Q: What does Boltzmann equation in r2SCAN, with Zr's mass set to 149.4 give for Zr3N4 (Pnma, orthorhombic) (temperature: 300, mass of: Zr, mass: 149.4)?
A: The mean lattice thermal conductivity at 300 K by the Boltzmann equation in r2SCAN, with one element's mass changed is 4.88 W/(m K), the lattice thermal conductivity in its best direction at 300 K by the Boltzmann equation in r2SCAN, with one element's mass changed is 7.86 W/(m K), the lattice thermal conductivity in its worst direction at 300 K by the Boltzmann equation in r2SCAN, with one element's mass changed is 2.86 W/(m K), the ratio of the best direction's lattice thermal conductivity to the worst's at 300 K by the Boltzmann equation in r2SCAN, with one element's mass changed is 2.75, the mean lattice thermal conductivity with one isotope of each element at 300 K by the Boltzmann equation in r2SCAN, with one element's mass changed is 4.99 W/(m K) and the mean width of the phonons, as a share of their frequency, at 300 K by the Boltzmann equation in r2SCAN, with one element's mass changed is 2.10 %.

Task: estimate the Boltzmann equation in r2SCAN result for Mg3SeS2 (Cc, monoclinic).
Answer: ratio of the best direction's lattice thermal conductivity to the worst's at 300 K by the Boltzmann equation in r2SCAN 1.22, lattice thermal conductivity in its worst direction at 300 K by the Boltzmann equation in r2SCAN 12.11 W/(m K), mean width of the phonons, as a share of their frequency, at 300 K by the Boltzmann equation in r2SCAN 0.68 % and mean lattice thermal conductivity in r2SCAN at 300 K 13.4 W/(m K)

Q: What does r2SCAN give for TlCuThSe3 (Cmcm)?
A: The net moment is 0.00 μB per atom.

Task: estimate the r2SCAN+rVV10 result for tetragonal CoSe.
Answer: energy of formation -0.19 eV per atom
When CoSe (P63/mmc) is measured, the formation enthalpy is -14.6 kcal/mol (298 K).

Q: What does r2SCAN give for BaNbS3 (Pm-3m, cubic)?
A: The largest atomic moment is 0.09 μB, the magnetisation is 0.02 T and the size of the spin polarisation at Fermi level is 4 %.

Task: estimate the r2SCAN result for Sr8Bi10O27 (R-3, rhombohedral).
Answer: net moment 0.00 μB per atom

Task: estimate the r2SCAN result for FeB-type TiB.
Answer: phonon-limited resistivity at 300 K along the best direction in r2SCAN, with any correction for spin-orbit coupling 9.64 μΩ cm and product of density and phonon-limited resistivity at 300 K 72.3 μΩ cm g/cm³

Q: What does r2SCAN+rVV10 give for InSiAs (Imm2, orthorhombic)?
A: The volume is 25.1 Å³ per atom.

Q: What does BSE on r2SCAN give for Pb(OH)Cl (C2/m, monoclinic)?
A: The linear dichroism of the Cl K edge is 0.14 Mb and the depth of the Cl K edge's first peak under the conduction band by the Bethe-Salpeter equation is -0.3 eV.

Q: What does r2SCAN give for La2GaN3 (C2/c, monoclinic)?
A: The bulk modulus is 132 GPa.

Q: What does r2SCAN give for ZnGa3ON3 (Pmn2_1, orthorhombic)?
A: The bulk modulus is 184 GPa.

Q: What does HSE06 give for BaCu2O2 (I4_1/amd, tetragonal)?
A: The lattice thermal conductivity in HSE06 at 300 K in the best direction is 2.85 W/(m K).

Q: What does AMSET (on HSE06's bands) give for MgHfN2 (I4_1/amd, tetragonal)?
A: The mobility of electrons in the photodiode is 467.9 cm²/(V s) and the mobility of holes in the photodiode is 210.5 cm²/(V s).

Task: estimate the the bands' velocities (r2SCAN, with PBEsol's spin-orbit correction) result for TiTaMo (C2/m).
Answer: plasma energy in r2SCAN 3.88 eV

Q: What does r2SCAN, with independent particles give for IrBi3 (Im-3, cubic)?
A: The film's extinction coefficient k at 193 nm is 2.09, the film's refractive index n at 193 nm is 1.11 and the thickness for an optical density of 3 at 193 nm is 54 nm.

Q: What does r2SCAN give for zircon-type TbAsO4?
A: The largest acousto-optic figure of merit for longitudinal sound is 1.48 10⁻¹⁵ s³/kg, the largest Brillouin figure n⁷p²/ρv is 72.5 10⁻⁹ m² s/kg, the change of the mean refractive index with pressure is 1.09 10⁻³ per GPa and the largest stress-optic coefficient is 12.94 per TPa.

Task: estimate the the Boltzmann equation for a metal (r2SCAN, scaled by Ziman's formula, with PBEsol's spin-orbit correction) result for Pd2Te3 (R-3m, rhombohedral).
Answer: phonon-limited resistivity at 77 K by Ziman's formula in r2SCAN, with any correction for spin-orbit coupling 6.47 μΩ cm

Task: estimate the r2SCAN, for the best-conducting or the mean polarisation result for Zr2GeTe (P6_3/mmc, hexagonal) (remark: above a zero of ε1 at 0.37 eV that is too damped to count).
Answer: energy of the lowest plasmon for the best-conducting or the mean polarisation 17.15 eV

Q: What does r2SCAN+rVV10 give for TlNb12As4Te12 (Cm)?
A: The shear modulus is 52 GPa and the Young's modulus is 128 GPa.

Task: estimate the r2SCAN+U result for the (100) surface of BiMnO(AsO4) (P-1).
Answer: ionization potential 4.83 eV

Q: What does linear response in r2SCAN give for Sc2Ni2Zn (Immm, orthorhombic)?
A: The electron-phonon coupling λ is 0.33.

Q: What does HSE06 give for spinel ZnIn2O4 (Fd-3m, cubic)?
A: The computed band gap is 3.00 eV.

Q: What does r2SCAN give for SrCdGe (Pnma)?
A: The shear modulus is 30 GPa and the Young's modulus is 75 GPa.

Q: What does r2SCAN give for HfCu4Cd (F-43m)?
A: The net moment is 0.00 μB per atom.

Q: What does HSE06 give for Na2Ti2O5 (C2/m, monoclinic)?
A: The computed band gap is 5.09 eV.

Task: estimate the r2SCAN+rVV10 result for Ni2PdS4 (Imma, orthorhombic).
Answer: volume 15.8 Å³ per atom

Q: What does phonons at Γ and the response to a field (r2SCAN+rVV10) give for PbSb2Te4 (R-3m, rhombohedral) (temperature: 600, carriers: holes, doping: 19)?
A: The static permittivity, as AMSET was given it is 156.2 and the polar phonon's effective energy is 17 meV.

Q: What does a learned potential give for Nb2VB6 (P6/mmm, hexagonal) (pair: Nb V)?
A: The cost of the cheapest exchange of two atoms by a learned potential, in cells that it relaxed and DFT didn't is 0.32 eV and the height of the lowest other order in the smallest cells, or in any if it lies clearly below the crystal, by a learned potential, in cells that it relaxed and DFT didn't is 9 meV per atom.

Q: What does r2SCAN give for ZrMn6Ga2Sn4 (P6/mmm, hexagonal)?
A: The volume is 18.0 Å³ per atom.

Task: estimate the r2SCAN+rVV10 result for Zn2GeSe4 (I-42m).
Answer: lattice thermal conductivity along a at 300 K by the Boltzmann equation in r2SCAN 5.74 W/(m K), lattice thermal conductivity along b at 300 K by the Boltzmann equation in r2SCAN 5.74 W/(m K), lattice thermal conductivity along c at 300 K by the Boltzmann equation in r2SCAN 9.22 W/(m K), free path beyond which half of the heat is carried at 300 K by the Boltzmann equation in r2SCAN 85.6 nm, mean lattice thermal conductivity with one isotope of each element at 300 K by the Boltzmann equation in r2SCAN 7.13 W/(m K) and share of the heat-carrying phonons' scattering that is by four-phonon collisions at 300 K by the Boltzmann equation in r2SCAN 9.2 %

Task: estimate the Boltzmann equation in the hybrid HSE06, with Ge's mass set to 209 result for AlGeO3 (P-31m, trigonal) (temperature: 300, mass of: Ge, mass: 209.0).
Answer: share of the lattice thermal conductivity that is tunnelling between modes at 300 K by the Boltzmann equation in HSE06, with one element's mass changed 1.00 %, share of the heat-carrying phonons' scattering that is by four-phonon collisions at 300 K by the Boltzmann equation in HSE06, with one element's mass changed 2.0 %, free path beyond which half of the heat is carried at 300 K by the Boltzmann equation in HSE06, with one element's mass changed 257.6 nm, lattice thermal conductivity along a at 300 K by the Boltzmann equation in HSE06, with one element's mass changed 38.13 W/(m K), lattice thermal conductivity along b at 300 K by the Boltzmann equation in HSE06, with one element's mass changed 38.13 W/(m K) and lattice thermal conductivity along c at 300 K by the Boltzmann equation in HSE06, with one element's mass changed 26.08 W/(m K)

Task: estimate the r2SCAN result for ScHfN2 (10-10) (P6_3/mmc, hexagonal).
Answer: surface energy 1.80 J/m²